bixbyite indium oxide, defect pair of a fluorine interstitial defect and a hydrogen interstitial defect; hybrid DFT (HSE06) (remark: F_i can rearrange into a lower defect); association energy (E<sub>F</sub> = E<sub>v</sub> + E<sub>g</sub>/2, energy cost of separating the pair): 0.88 eV; association energy (n-type limit, E<sub>F</sub> = E<sub>c</sub>, energy cost of separating the pair): 0.88 eV; association energy (neutral pair from neutral constituents, energy cost of separating the pair): 2.49 eV
4H-silicon carbide (P6<sub>3</sub>mc), defect pair of carbon on the silicon site and a substitutional fluorine impurity at the carbon site; hybrid DFT (HSE06); association energy (p-type limit, E<sub>F</sub> = E<sub>v</sub>, energy cost of separating the pair): 1.77 eV; association energy (E<sub>F</sub> = E<sub>v</sub> + E<sub>g</sub>/2, energy cost of separating the pair): 1.53 eV; association energy (n-type limit, E<sub>F</sub> = E<sub>c</sub>, energy cost of separating the pair): 2.39 eV; association energy (neutral pair from neutral constituents, energy cost of separating the pair): 2.22 eV